r²SCAN predicts that CaCoNi<sub>3</sub>O<sub>8</sub> in R-3m has a density of states within about 0.4 eV of the Fermi level of 0.381 states/eV per atom, a spin polarisation near the Fermi level of 90.28 % and a largest spin moment on one atom of 0.357 μB.
LDA gives V<sub>2</sub>Se<sub>3</sub>SH<sub>2</sub> in R3m (remark: doubtful: it includes the strain energy of another functional's geometry) a formation energy of -0.8 eV per atom.
rVV10 predicts that COS in R3m has a shear modulus (Hill average) of 4.39 GPa, a Young's modulus (Hill average) of 11.29 GPa, an elastic constant C11 of 12.96 GPa, an elastic constant C12 of 6.34 GPa and an elastic constant C13 of 1.79 GPa.
EAM (force field) gives Au<sub>4</sub>Ni in I4/mmm a bulk modulus of 159 GPa.
TPSS predicts that W2Sn3S3Se7 in P3m1 has a computed band gap of 0.0 eV.
PBEsol+DMFT gives Ti<sub>3</sub>Ga<sub>4</sub> in Immm a computed band gap of 0.0 eV.
HSE gives PbHgTe2 in P4/mmm a computed band gap of 0.0 eV.
EAM (force field) gives Co7Ag in P-6m2 a volume of 12 Å³ per atom.
HISS gives UGeSe in I4/mmm (ε_[001] = +1.5%, uniaxial) a computed band gap of 0.0 eV.
HSE gives Sn<sub>2</sub>BiTeSe<sub>3</sub> in C2 a density of states within about 0.4 eV of the Fermi level of 0.232 states/eV per atom.
Stillinger-Weber (force field) predicts that Hg<sub>7</sub>S<sub>2</sub>Se<sub>2</sub>Te<sub>3</sub> in R3m (remark: without LO-TO splitting) has a highest zone-center phonon of 326 cm⁻¹.
r²SCAN gives Rb<sub>2</sub>HgSnSe<sub>4</sub> in I-42m a volume of 31 Å³ per atom.